First-principles data

DFT-r2SCAN gives CuWO3 [P4mm] an E_form of -1.80 eV per atom.
r2SCAN+DMFT at 600 K with a fixed double counting gives Fe3Sn [Pmmn] (double counting: fixed, bands: r2scan, kelvin: 600) a minimum of the magnetic-ion character at the VBM and at the CBM (DMFT, 0 if gapless or if the gap is set by a wide band) of 0.00 % and a site-averaged persistent magnetic moment μ_Fe in DMFT of 1.71 μ_B.
DFT-r2SCAN gives Ga5Ge2Bi [R-3m] a volume of 25.5 Å^3/atom.
DFT-r2SCAN predicts that MoMn5C3 [Cm] has a shear elastic modulus of 90 GPa and a modulus of elasticity of 229 GPa.
DFT-r2SCAN gives LiY2O3 [Cmmm] a net spin moment of 0.00 μB/atom.
r2SCAN+rVV10 predicts that ZnCrTiSe3S [Cmcm] has a max. atomic moment of 2.90 μ_B, a magnetization of 0.29 T and a ferromagnetic stabilization energy relative to the lowest competing magnetic order of 3 meV per magnetic atom.
DFT-r2SCAN gives Ta4MnC3 [P63/mmc] a net spin moment of 0.00 μB/atom.
r2SCAN+U gives NiAlTaO6 [P-31c] a volume of 9.5 Å^3/atom.
r2SCAN+U+rVV10 gives Co2O3 [I-4m2] a max. atomic moment of 2.68 μ_B, a magnetization of 0.00 T and a ferromagnetic stabilization energy relative to the lowest competing magnetic order of -299 meV per magnetic atom.
r2SCAN+U predicts that V5O8 [Cc] has an energy of the lowest non-altermagnetic order relative to the lowest altermagnetic order of -6.9 meV per magnetic atom.
r2SCAN+rVV10 gives GaCrGeS5 [P-1] a max. atomic moment of 2.74 μ_B, a magnetization of 0.00 T and a ferromagnetic stabilization energy relative to the lowest competing magnetic order of -11 meV per magnetic atom.
DFT-r2SCAN gives Ni10Co7Fe6Si7O40 [Cm] a highest longitudinal piezoelectric stress constant of 0.21 C m⁻², a highest longitudinal piezoelectric charge constant of 1.0 pC/N, a largest shear piezoelectric strain constant of 2.2 pC/N, a d_h of 0.4 pC/N and a max. clamped-film piezoelectric constant e31,f of 0.15 C m⁻².
DFT-r2SCAN predicts that Pt2BeSi [Pmn21] has a mass per unit volume of 13.06 g/cc, an energy above the lowest-energy combination of other phases of 75 meV atom⁻¹, a cohesive energy of 5.63 eV per atom and a DOS at the Fermi level of 0.35 per eV per atom.
r2SCAN+U+rVV10 predicts that TiAsO3 [C2] has a mass per unit volume of 4.17 g/cc and an energy above the lowest-energy combination of other phases of 39 meV atom⁻¹.
DFT-r2SCAN gives Cs3Bi2Cu3S6 [P2/c] a net spin moment of 0.00 μB/atom.
DFT-r2SCAN predicts that In4WO5 [P-3m1] has a mass per unit volume of 8.21 g/cc, an energy above the lowest-energy combination of other phases of 278 meV atom⁻¹, a cohesive energy of 4.46 eV per atom and a DOS at the Fermi level of 0.24 per eV per atom.